MnVBi2 (space group P-3m1), (11-20) surface, 8.4 Å film / PBE / surface energy: 0.74 J m-2
(11-20)-oriented RuIr surface (space group #166), 5.4 Å thick film / PBE / surface energy: 2.90 J m-2